{"formula": "CsTbS2", "sg": "P63/mmc", "case": "electrons", "xc": "HSE06", "Seebeck coefficient at 300 K (doping 1e+21 per cm³) [μV/K]": -36}
{"formula": "Tb3WO6(BO3)", "sg": "P6_3, #173", "case": "W_Tb defect", "xc": "r2SCAN with HSE06 band edges", "remark": "4f levels left out", "transition level above valence band (+3/+2) [eV]": 2.94, "transition level below conduction band (+3/+2) [eV]": 1.92, "transition level above valence band (+2/+1) [eV]": 3.76, "transition level below conduction band (+2/+1) [eV]": 1.10, "transition level above valence band (+1/0) [eV]": 3.94, "transition level below conduction band (+1/0) [eV]": 0.92}
{"formula": "ZrAuZn", "sg": "P-6m2", "xc": "r²SCAN", "field gradient Vzz (Au) [×10²¹ V/m²]": 26.3, "field gradient's asymmetry (Au)": 0.00}
{"formula": "Na2MnI5", "sg": "Cm, #8", "xc": "r²SCAN", "Curie Weiss temperature [K]": 14}
{"formula": "SrHg2F8", "sg": "I422, #97", "xc": "r²SCAN", "rms displacement along one axis at 0 K (Sr) [Å]": 0.044, "rms displacement along one axis at 0 K (Hg) [Å]": 0.038, "rms displacement along one axis at 0 K (F) [Å]": 0.074}
{"formula": "FePtAl", "sg": "Cmcm, #63", "xc": "r²SCAN", "field gradient Vzz (Pt) [×10²¹ V/m²]": 16.9, "field gradient's asymmetry (Pt)": 0.72}
{"formula": "CeMg2H7", "sg": "P4_12_12, #92", "xc": "r2SCAN and PBEsol+U", "strongest infrared line [cm-1]": 711, "strongest infrared line's intensity [km/mol]": 4849, "total infrared intensity [km/mol]": 24795, "highest polar longitudinal frequency [cm-1]": 1333}
{"formula": "Ca4Pu3ZrN8", "sg": "R-3m, #166", "xc": "r²SCAN", "other spins edge below the valence band top [eV]": 1.25, "other spins edge above the conduction band bottom [eV]": 0.29}
{"formula": "MgUB2O7", "sg": "Pbcm, #57", "case": "at 300 K", "xc": "r²SCAN", "frequency below which heat is carried in 100 nm grains (50%) [cm-1]": 64, "frequency below which heat is carried in 100 nm grains (90%) [cm-1]": 214}
{"formula": "MgVO3", "sg": "P-1, #2", "xc": "r2SCAN+U shifted to the HSE06 gap", "onset of direct absorption at 1 per μm [eV]": 3.04, "calculated onset above band gap [eV]": 0.04, "onset of direct absorption at 10 per μm [eV]": 3.26, "direct absorption at 589 nm [per μm]": 0.00, "efficiency of an ideal solar cell 0.5 μm thick by direct absorption [%]": 3.9}
{"formula": "Mg5PdAu2", "sg": "Pbam, #55", "xc": "r²SCAN", "field gradient Vzz (Au) [×10²¹ V/m²]": 8.05, "field gradient's asymmetry (Au)": 0.45}
{"formula": "ZrCo5Ga7", "sg": "Imm2, #44", "xc": "r2SCAN with spin–orbit coupling", "orbital moments (spins along b, Zr) [μB]": 0.009, "orbital moments (spins along c, Zr) [μB]": 0.009}